First-principles data

| crystal | space group | system | functional | remark | result |
|---|---|---|---|---|---|
| α-quartz SiO2 | P3221 | P on Si's site next to interstitial H, charge 0, C1 symmetry, local vibrational mode: the 6th highest of 6, mostly of atoms other than the defect's H and P, in a phonon gap | r²SCAN | - | fractional contribution to the kinetic energy of the mode from one oxygen atom located 1.63 Å from the defect phosphorus 0.35; fractional contribution to the kinetic energy of the mode from one oxygen atom located 1.67 Å from the defect phosphorus 0.25; squared amplitude of the normalized mass-weighted eigenvector on a nearby Si atom (larger value of 2 such atoms) 0.13; squared amplitude of the normalized mass-weighted eigenvector on a nearby Si atom (smaller value of 2 such atoms) 0.11; fractional contribution to the kinetic energy of the mode from one oxygen atom located 1.60 Å from the defect phosphorus 0.06 |
| InGaZnO<sub>4</sub> (amorphous, low density, 5.53 g/cm³) | - | Ga atom (bonded to 4 O; 3.10 Å from the defect) at an O vacancy holding one H (charge -1; as H on metal; the missing O was bonded to 1 In, 1 Ga and 1 Zn; nearest metals Ga at 1.8 Å, Zn at 1.9 Å, In at 2.6 Å, Ga at 2.8 Å and Ga at 3.4 Å) | r²SCAN | such values missed their lab check; a learned potential made the glass; metals trap two of the electrons, and in HSE06 such forms are almost never as stable as charge +1 | NQCC C_Q for Ga-71 10.4 MHz; EFG asymmetry parameter η 0.34 |
| a-HfO<sub>2</sub> (6.7 OH/nm²) | - | reaction [C5H13O2Si]* + Ru(tmm)(CO)3 → [C5H13O2Si]Ru(tmm)(CO)2* + CO (Ru(tmm)(CO)3 = tricarbonyl(trimethylenemethane)ruthenium) at a full inhibitor layer of trimethoxy(propyl)silane (bound by Si(nPr)(OMe)3 + H* → SiC5H13O2* + CH4O; 2.5 per nm²), less one molecule per cell,, 1.19 nm² cell | rev-vdW-DF2//r2SCAN+rVV10 | not checked against measurements; an unconfirmed saddle; one patch of a glass that a learned potential made | transition-state energy relative to the separated reactants 1.30 eV; activation barrier relative to the adsorbed state 1.91 eV |